Simulation summary

At the transition-state theory on r2SCAN+rVV10 level, Si(NCO)4 adsorbed on a full inhibitor layer of aniline (bound by aniline → C6H6N* + ½ H2; 5.4 per nm²) on bare copper(111) (1.48 nm² cell, gas at 10 Pa) (remark: not checked against measurements; with estimated vibrations) shows a log10 of the equilibrium fractional coverage by the intact molecule at 250 °C, ignoring reactions of -10.3.
According to transition-state theory on HSE06-D3(BJ)//r2SCAN+rVV10, tetrakis(ethylmethylamido)hafnium adsorbed on β-Si3N4(0001) covered with Cl (6.0 nm⁻²) and NH (6.0 nm⁻²) (1.50 nm² cell, gas at 10 Pa) (remark: not checked against measurements) has a log10 of the equilibrium fractional coverage by the intact molecule at 250 °C, ignoring reactions of -8.1.
According to transition-state theory on r2SCAN+rVV10, Mo(CO)6 adsorbed on a full inhibitor layer of methanethiol (bound by MeSH → CH3S* + ½ H2; 6.2 per nm²), less one molecule per cell, on pristine TiN(100) (1.78 nm² cell, gas at 10 Pa) (remark: not checked against measurements; with estimated vibrations) has a log10 of the equilibrium fractional coverage by the intact molecule at 250 °C, ignoring reactions of -9.7.
According to transition-state theory on rev-vdW-DF2//r2SCAN+rVV10, (cyclopentadienyl)tris(dimethylamido)hafnium adsorbed on a full inhibitor layer of octylphosphonic acid (bound by OctPO3H2 + OH* → PC8H18O3* + H2O; 4.1 per nm²), less one molecule per cell, on amorphous SiO2 with 4.1 OH per 100 Å² of surface (1.45 nm² cell, gas at 10 Pa) (remark: not checked against measurements; one patch of a glass that a learned potential made; the reference layer relaxed to a lower form; the slab has a lower form; with estimated vibrations) has a log10 of the equilibrium fractional coverage by the intact molecule at 250 °C, ignoring reactions of -8.6.
According to transition-state theory on optB88-vdW//r2SCAN+rVV10, bis(acetylacetonato)dicarbonylruthenium adsorbed on a full inhibitor layer of butanethiol (bound by BuSH → C4H9S* + ½ H2; 5.7 per nm²), less one molecule per cell, on bare ruthenium(0001) (1.57 nm² cell, gas at 10 Pa) (remark: not checked against measurements; with estimated vibrations) has a log10 of the equilibrium fractional coverage by the intact molecule at 250 °C, ignoring reactions of -5.5.
According to transition-state theory on ωB97M-V//r2SCAN+rVV10, MoO2Cl2 adsorbed on a full inhibitor layer of acetic acid (bound by AcOH + OH* → C2H3O2* + H2O; 4.1 per nm²) on Mo native oxide, modeled as a-MoO3 with 4.1 OH/nm² (1.46 nm² cell, gas at 10 Pa) (remark: not checked against measurements; a structure isn't fully relaxed; one patch of a glass that a learned potential made; the reference layer relaxed to a lower form; with estimated vibrations) has a log10 of the equilibrium fractional coverage by the intact molecule at 400 °C, ignoring reactions of -8.5.
At the transition-state theory on ωB97M-V//r2SCAN+rVV10 level, (cyclopentadienyl)trimethoxohafnium adsorbed on a full inhibitor layer of (dimethylamino)trimethylsilane (bound by SiMe3(NMe2) + H* → SiC3H9* + C2H7N; 2.5 per nm²) on amorphous HfO2 with 6.7 OH per 100 Å² of surface (1.19 nm² cell, gas at 10 Pa) (remark: not checked against measurements; one patch of a glass that a learned potential made; with estimated vibrations) shows a log10 of the equilibrium fractional coverage by the intact molecule at 250 °C, ignoring reactions of -5.5.
At the transition-state theory on rev-vdW-DF2//r2SCAN+rVV10 level, Mo(CO)6 adsorbed on a full inhibitor layer of 2,2,6,6-tetramethyl-3,5-heptanedione (enol) (bound by Hthd → C11H19O2* + ½ H2; 1.3 per nm²) on bare molybdenum(110) (1.54 nm² cell, gas at 10 Pa) (remark: not checked against measurements; it binds more strongly between the inhibitors; with estimated vibrations) shows a log10 of the equilibrium fractional coverage by the intact molecule at 250 °C, ignoring reactions of -12.2.
At the transition-state theory on r2SCAN+rVV10 level, WCl5 adsorbed on a full inhibitor layer of butanethiol (bound by BuSH → C4H9S* + ½ H2; 6.1 per nm²) on bare W(110) (1.48 nm² cell, gas at 10 Pa) (remark: not checked against measurements; the adsorbed precursor is ionized, so this holds only at about one per cell; with estimated vibrations) shows a log10 of the equilibrium fractional coverage by the intact molecule at 400 °C, ignoring reactions of -5.2.
According to transition-state theory on optB88-vdW//r2SCAN+rVV10, dimethylbis(methylcyclopentadienyl)hafnium adsorbed on bare Co(0001) (1.47 nm² cell, gas at 10 Pa) (remark: not checked against measurements) has a log10 of the equilibrium fractional coverage by the intact molecule at 250 °C, ignoring reactions of -5.6.
At the transition-state theory on r2SCAN+rVV10 level, 3-hexyne adsorbed on model Ru native oxide: disordered RuO2 overlayer on Ru(0001), 3.8 OH per nm² (1.57 nm² cell, gas at 10 Pa) (remark: not checked against measurements; one patch of a glass that a learned potential made) shows a log10 of the equilibrium fractional coverage by the intact molecule at 250 °C, ignoring reactions of -2.0.
At the transition-state theory on rev-vdW-DF2//r2SCAN+rVV10 level, MoOF4 adsorbed on a full inhibitor layer of acetylacetone (enol) (bound by Hacac + OH* → C5H7O2* + H2O; 3.6 per nm²), less one molecule per cell, on amorphous Al2O3 with 7.2 OH per 100 Å² of surface (1.11 nm² cell, gas at 10 Pa) (remark: not checked against measurements; one patch of a glass that a learned potential made; the slab has a lower form; with estimated vibrations) shows a log10 of the equilibrium fractional coverage by the intact molecule at 400 °C, ignoring reactions of -6.7.